Task: estimate the TASK result for Sr2GaSe4 (P21/c).
Answer: electron effective mass 0.57 m_0

Task: estimate the DFT (r2SCAN) result for InSbP2O8 (C2/m).
Answer: electron effective mass 0.63 m_0

Task: estimate the rev-vdW-DF2 result for Br3F (Cmc2_1) (under an applied pressure of 6 GPa).
Answer: electron effective mass 0.31 m_0

Task: estimate the DFT (LDA) result for HgAgSI (Pmma) (under biaxial strain of +1.6% in the (001) plane).
Answer: electron effective mass 0.23 m_0

Task: estimate the DFT (r2SCAN) result for calcium metavanadate (P-31m) (remark: doubtful).
Answer: electron effective mass 2.39 m_0

Task: estimate the PBEsol+D3(BJ) result for C4H5BrClN3 (P-1) (under an applied pressure of 0.5 GPa) (remark: doubtful).
Answer: electron effective mass 4.97 m_0

Q: What does r2SCAN+rVV10 give for AlGaZnS4 (I-4) (under biaxial strain of -1.2% in the (001) plane)?
A: The electron effective mass is 0.29 m_0.

Q: What does TPSS give for a 2D sheet of Ge2Bi2Se5 (both in-plane lattice constants changed by +0.5%)?
A: The electron effective mass is 0.12 m_0.

Q: What does DFT (r2SCAN) give for TiGeO4 (P-4m2)?
A: The electron effective mass is 0.40 m_0.

Q: What does DFT (PBEsol) give for Pb3STe2 (P3m1)?
A: The electron effective mass is 0.33 m_0.

Task: estimate the DFT (PBEsol) result for GaInAl4P4As2 (Cm) (uniaxially strained by +1.5% along [001]).
Answer: electron effective mass 0.33 m_0

Q: What does DFT (LDA) give for Rb2CsNbO4 (Aem2)?
A: The electron effective mass is 0.54 m_0.

Q: What does rev-vdW-DF2 give for stibnite antimony trisulfide (uniaxially strained by +0.75% along [001])?
A: The electron effective mass is 0.44 m_0.

Task: estimate the GLLB-SC result for TlHBr2 (I4/mcm) ([110], [001] shear strain component = +3%).
Answer: electron effective mass 0.36 m_0

Task: estimate the DFT (r2SCAN) result for Pb4SnSeTe4 (I4/mmm).
Answer: electron effective mass 0.25 m_0

Q: What does DFT (r2SCAN) give for Ba3GeSe4 (P4/mmm) (keeping the Ba3GeS4 lattice)?
A: The electron effective mass is 0.22 m_0.

Task: estimate the DFT (r2SCAN) result for TlBa2PCl2 (P-6m2) (under biaxial strain of +1.5% in the (0001) plane).
Answer: electron effective mass 0.44 m_0

Q: What does hybrid DFT (HSE06) give for chalcopyrite MgSiP2 (I-42d) (-4.5% uniaxial strain along [110], other dimensions held)?
A: The electron effective mass is 0.33 m_0.

Task: estimate the DFT (PBEsol) result for actinium oxide (P-3m1) (under biaxial strain of -1% in the (0001) plane).
Answer: electron effective mass 0.31 m_0

Q: What does DFT (r2SCAN) give for CsLaSn2O6 (P4/mmm) (-1% uniaxial strain along [001])?
A: The electron effective mass is 0.21 m_0.

Q: What does hybrid DFT (HSE06) give for HfLa2MgO6 (R-3) (keeping the MgLa2GeO6 lattice) (remark: doubtful)?
A: The electron effective mass is 0.87 m_0.

Task: estimate the mTASK result for C6H2B2Cl2O4 (P-1) (under an applied pressure of 2 GPa) (remark: doubtful).
Answer: electron effective mass 2.30 m_0

Task: estimate the DFT (r2SCAN) result for wurtzite ZnTe (P63mc).
Answer: electron effective mass 0.11 m_0
Experimentally, ZnTe (F-43m) has an electron mass of 0.124 m_e.

Task: estimate the DFT (PBEsol) result for CaTlInPbCl6 (R3).
Answer: electron effective mass 1.45 m_0

Q: What does hybrid DFT (HSE06) give for BeLi2SiTe4 (P1) (under biaxial strain of +3% in the (001) plane)?
A: The electron effective mass is 0.60 m_0.

Q: What does DFT (PBEsol) give for NbCa2N3 (C2/c) (keeping the Sr2NbN3 lattice)?
A: The electron effective mass is 1.12 m_0.

Task: estimate the DFT (PBEsol) result for brannerite-type zinc metavanadate (C2/m) (uniaxially strained by -2% along [001]) (remark: doubtful).
Answer: electron effective mass 1.57 m_0

Q: What does DFT (PBEsol) give for SnSiO4 (P321)?
A: The electron effective mass is 0.64 m_0.

Q: What does DFT (r2SCAN) give for aluminum titanate (Pnnm) (under an applied pressure of 10 GPa)?
A: The electron effective mass is 2.11 m_0.

Task: estimate the GLLB-SC result for zincblende beryllium telluride (uniaxial ε_[110] = +2.4%, ε_⊥ = 0).
Answer: electron effective mass 0.37 m_0

Task: estimate the DFT (PBEsol) result for NiMg2O3 (Immm) (remark: doubtful).
Answer: electron effective mass 1.40 m_0

Q: What does DFT (LDA) give for PtSnHfS6 (P3m1)?
A: The electron effective mass is 0.49 m_0.